Simulation summary

crystal  symmetry  system  theory  remark  substitution energy E_sub [eV]
orthorhombic OsB2  Pmmn  Mo substituting for Os, 1 in 8  PBE  doubtful: it includes the strain energy of another functional's geometry  -0.9
Ir4In5Ga3  P-43m  Ge replacing Ga, 1 out of 6  vdW-DF-C09  doubtful: it includes the strain energy of another functional's geometry  0.3